Formula; Symmetry; Theory; Result
Ni5Ga6; Immm; r2SCAN; "Ni 3d partial density of states at the Fermi level per eV per Ni atom 0.51; Ga 4s partial density of states at the Fermi level per eV per Ga atom 0.039; Ga 4p partial density of states at the Fermi level per eV per Ga atom 0.23"
NbCuZnAl; Pmmm; r2SCAN; "σ_abs/V for a small spherical nanoparticle in water at λ = 400–700 nm 12 μm²/μm³; σ_abs/V for a small spherical nanoparticle in water at λ = 700–1350 nm 8.5 μm²/μm³"
BaNd2Mo4O16; C2/c; r2SCAN shifted to the HSE06 gap; "refractive index in the long-wavelength limit 2.06; electronic contribution to the dielectric constant 4.23; RI at 589 nm 2.11; long-wavelength Δn 0.020; birefringence Δn at 589 nm 0.022; Abbe value 29"
Sc5MgIr6; Immm; r2SCAN; "C11 294 GPa; C12 124 GPa; C13 110 GPa; C22 277 GPa; C23 124 GPa; C33 294 GPa"
LaPtSn2; Cmcm; r2SCAN; calculated SOC-corrected band gap 0.00 eV
Y2Au4InAl3; P-4m2; r2SCAN; "rigidity modulus 31.8 GPa; Young's modulus E 86.8 GPa; Poisson coefficient 0.37; density 9.50 g/cm³; inverse volume compressibility 107 GPa; universal anisotropy index A^U 0.32"
K2LiMgCl5; Cmc21; r2SCAN+rVV10; calculated E_gap 5.59 eV
TlNpVO6; C2; HSE06; calculated minimum direct band gap 3.21 eV
Ti2O(PO4)2; C2/m; r2SCAN with spin–orbit coupling; r2SCAN band gap with spin-orbit coupling 3.04 eV
UPt4Au; F-43m; r2SCAN; density 18.8 g/cm³
kyanite (Al2SiO5); -; r2SCAN; "electron effective mass mn* (density of states) 0.42 m0; conduction-band effective DOS at 300 K 6.8e+18 cm^-3; gap to the next-higher conduction band 1.72 eV; hole effective mass mp* 2.7 m0; hole DOS mass mdh 4.6 m0; effective valence band density of states (300 K) 2.5e+20 cm^-3"
Y2P; Pnma; r2SCAN; minimum Y–P interatomic distance 2.79 Å